{"formula": "triclinic nickel metavanadate", "xc": "r2SCAN+U", "formation energy from the elements [eV/atom]": -2.1}